We ran rev-vdW-DF2//r2SCAN+rVV10 on a full inhibitor layer of (dimethylamino)trimethylsilane (bound by SiMe3(NMe2) → SiC3H9* + C2H6N*) on W(110) surface covered by half a monolayer of oxygen on triply coordinated sites in a (2×1) pattern (inhibitor coverage 1.2 nm⁻² (molecules), 1.70 nm² cell) (remark: r2SCAN+rVV10 missed its lab check on layers' densities and losses; sensitive to the site) and found that its mean reaction energy per molecule is -1.57 eV and its reaction energy of putting back the most weakly held molecule is -1.44 eV.
When gaseous Rh(NH2)(OAc)2 (name: bis(acetato)(amido)rhodium) is calculated with ωB97X-D3(BJ), the Rh-N distance is 1.827 Å, the shortest Rh-O distance (center to ligand) is 2.068 Å, the longest Rh-O distance (center to ligand) is 2.088 Å, the smallest N-Rh-O angle is 95 degrees, the largest N-Rh-O angle is 140 degrees and the smallest O-Rh-O angle is 63 degrees.